Calculated properties

| Formula | Case | Method | Remark | Result |
|---|---|---|---|---|
| alpha-cristobalite SiO2(101) with a surface Cl concentration of 4.9 atoms nm⁻² | reaction BuSH → SBu* + H* (by S-H scission, opening one of the surface's Si-O bonds; BuSH = butanethiol), 10 Pa gas pressure, 1.63 nm² cell | transition-state theory on r2SCAN+rVV10 | this method missed its lab check on sticking probabilities; a lower path may exist; with estimated vibrations | log10 of the forward prefactor in s⁻¹ at 250 °C, with the adsorbed state as the initial state 11.5; decadic logarithm of the rate coefficient in s⁻¹ for reaction out of the adsorbed state at 250 °C -8.4 |
| clean (110) facet of W | reaction MoF6 → MoF5* + F* at a full inhibitor layer of 3-hexyne (bound by hexyne → C6H9* + ½ H2; 3.4 per nm²), less one molecule per cell,, 10 Pa gas pressure, 1.48 nm² cell | transition-state theory on r2SCAN+rVV10 | not checked against measurements; an unconfirmed saddle; with estimated vibrations | log10 of the forward prefactor in s⁻¹ at 400 °C, with the adsorbed state as the initial state 13.2; decadic logarithm of the rate coefficient in s⁻¹ for reaction out of the adsorbed state at 400 °C 11.8 |
| amorphous HfO2 with 6.7 OH per nm² | reaction MoO2Cl2 → MoO2Cl* + Cl* at a full inhibitor layer of butanethiol (bound by BuSH + OH* → C4H9S* + H2O; 3.3 per nm²), less one molecule per cell,, 1.19 nm² cell, gas at 10 Pa | transition-state theory on r2SCAN+rVV10 | not checked against measurements; from a constrained structure, not a true saddle; one patch of a glass that a learned potential made; with estimated vibrations | log10 of the forward prefactor in s⁻¹ at 400 °C, with the adsorbed state as the initial state 13.5; decadic logarithm of the rate coefficient in s⁻¹ for reaction out of the adsorbed state at 400 °C 11.7 |
| amorphous Al2O3 with 7.2 OH per nm² | reaction O-H* + MoF6 → O-MoF5* + HF at a full inhibitor layer of ethanol (bound by EtOH + OH* → C2H5O* + H2O; 5.4 per nm²), less one molecule per cell,, 1.11 nm² cell, gas at 10 Pa | transition-state theory on r2SCAN+rVV10 | not checked against measurements; one patch of a glass that a learned potential made; the slab has a lower form; with estimated vibrations | log10 of the forward prefactor in s⁻¹ at 400 °C, with the adsorbed state as the initial state 13.2; decadic logarithm of the rate coefficient in s⁻¹ for reaction out of the adsorbed state at 400 °C 4.4 |
| bare Cu(111) | reaction Hf(NMe2)4 → Hf(NMe2)3* + NMe2* (Hf(NMe2)4 = tetrakis(dimethylamido)hafnium) at a full inhibitor layer of pyrrole (bound by pyrrole → C4H4N* + ½ H2; 4.0 per nm²), 1.48 nm² cell, gas at 10 Pa | transition-state theory on r2SCAN+rVV10 | not checked against measurements; the inhibitors move aside, over an unknown barrier; with estimated vibrations | log10 of the forward prefactor in s⁻¹ at 250 °C, with the adsorbed state as the initial state 9.9; decadic logarithm of the rate coefficient in s⁻¹ for reaction out of the adsorbed state at 250 °C 1.7 |
| bare Ru(0001) | reaction [C5H5N]* + Ru(PhEt)(Et-chd) → [C5H5N]Ru(PhEt)* + Et-chd (Ru(PhEt)(Et-chd) = (1-ethyl-1,4-cyclohexadiene)(ethylbenzene)ruthenium) at a full inhibitor layer of pyridine (bound by pyridine → pyridine*; 2.5 per nm²), less one molecule per cell,, 1.57 nm² cell, gas at 10 Pa | transition-state theory on r2SCAN+rVV10 | not checked against measurements; from a constrained structure, not a true saddle; with estimated vibrations | log10 of the forward prefactor in s⁻¹ at 250 °C, with the adsorbed state as the initial state 13.1; decadic logarithm of the rate coefficient in s⁻¹ for reaction out of the adsorbed state at 250 °C -10.7 |
| amorphous Si3N4 with 4.3 NH2 and 4.3 NH per nm², carrying the product of Mo(CO)6 → Mo(CO)5* + CO | reaction Mo(CO)5* + H2 → Mo(CO)4(H2)* + CO, 1.16 nm² cell, gas at 10 Pa | transition-state theory on r2SCAN+rVV10 | not checked against measurements; its edge-sharing tetrahedra may be unusually reactive; one patch of a glass that a learned potential made; the ligand could probably leave far faster unaided; the slab has a lower form | log10 of the forward prefactor in s⁻¹ at 250 °C, with the adsorbed state as the initial state 13.9; decadic logarithm of the rate coefficient in s⁻¹ for reaction out of the adsorbed state at 250 °C 0.3 |
| bare TiN(100) | reaction [C4H10O3Si]H* + MoCl5 → [C4H10O3Si]MoCl4* + HCl at a full inhibitor layer of butyltrihydroxysilane (bound by Si(nBu)(OH)3 → SiC4H11O3* + ½ H2; 5.6 per nm²), 1.78 nm² cell, gas at 10 Pa | transition-state theory on r2SCAN+rVV10 | not checked against measurements; from a constrained structure, not a true saddle; the adsorbed precursor is ionized, so this holds only at about one per cell; with estimated vibrations | log10 of the forward prefactor in s⁻¹ at 400 °C, with the adsorbed state as the initial state 10.8; decadic logarithm of the rate coefficient in s⁻¹ for reaction out of the adsorbed state at 400 °C -27.5 |
| Cu2O(100) with a bridging OH density of 5.6 nm⁻², as a model of the native oxide on Cu | reaction Ru(tmm)(CO)3 → C7H5O3Ru* + H* (by C-H scission; Ru(tmm)(CO)3 = tricarbonyl(trimethylenemethane)ruthenium), 10 Pa gas pressure, 1.43 nm² cell | transition-state theory on r2SCAN+rVV10 | this method missed its lab check on sticking probabilities; a lower path may exist; with estimated vibrations | log10 of the forward prefactor in s⁻¹ at 250 °C, with the adsorbed state as the initial state 12.3; decadic logarithm of the rate coefficient in s⁻¹ for reaction out of the adsorbed state at 250 °C -1.7 |
| a-Ta2O5 slab with 4.7 surface OH per nm² | reaction Hf(NMe2)4 → HfC8H24N4(H2)* (in which the surface's O-H bond parts, with what it took from the surface in brackets; Hf(NMe2)4 = tetrakis(dimethylamido)hafnium) at a full inhibitor layer of bis(dimethylamino)dimethylsilane (bound by SiMe2(NMe2)2 + H* → SiC4H12N* + C2H7N; 3.1 per nm²), less one molecule per cell,, 10 Pa gas pressure, 1.27 nm² cell | transition-state theory on r2SCAN+rVV10 | not checked against measurements; a lower path may exist; from a constrained structure, not a true saddle; one patch of a glass that a learned potential made; the slab has a lower form; with estimated vibrations | log10 of the forward prefactor in s⁻¹ at 250 °C, with the adsorbed state as the initial state 8.5; decadic logarithm of the rate coefficient in s⁻¹ for reaction out of the adsorbed state at 250 °C -0.2 |
| clean (110) facet of Mo | reaction MoO2Cl2 → MoO2Cl* + Cl* at a full inhibitor layer of pivalic acid (bound by tBuCOOH → C5H9O* + O* + ½ H2; 2.6 per nm²), 10 Pa gas pressure, 1.54 nm² cell | transition-state theory on r2SCAN+rVV10 | not checked against measurements; from a constrained structure, not a true saddle; the top may be a constrained point on the way into the layer; with estimated vibrations | log10 of the forward prefactor in s⁻¹ at 400 °C, with the adsorbed state as the initial state 12.2; decadic logarithm of the rate coefficient in s⁻¹ for reaction out of the adsorbed state at 400 °C 9.2 |
| a-TiO2 slab with 4.1 surface OH per nm² | reaction O-H* + HfCl4 → O-HfCl3* + HCl at a full inhibitor layer of butanethiol (bound by BuSH + OH* → C4H9S* + H2O; 2.7 per nm²), less one molecule per cell,, 10 Pa gas pressure, 1.46 nm² cell | transition-state theory on r2SCAN+rVV10 | not checked against measurements; an unconfirmed saddle; one patch of a glass that a learned potential made; with estimated vibrations | log10 of the forward prefactor in s⁻¹ at 250 °C, with the adsorbed state as the initial state 13.1; log10 of the reactive sticking coefficient at 250 °C 0.0 |
| model native oxide of W: a-WO3, 4.1 OH nm⁻² | reaction O-H* + MoCp2H2 → O-MoH(C5H5)2* + H2 (MoCp2H2 = bis(cyclopentadienyl)dihydridomolybdenum), 10 Pa gas pressure, 1.46 nm² cell | transition-state theory on r2SCAN+rVV10 | this method missed its lab check on sticking probabilities; an upper limit; from a constrained structure, not a true saddle; its electronic state is in doubt; one patch of a glass that a learned potential made; with estimated vibrations | log10 of the forward prefactor in s⁻¹ at 250 °C, with the adsorbed state as the initial state 12.3; decadic logarithm of the rate coefficient in s⁻¹ for reaction out of the adsorbed state at 250 °C -11.0 |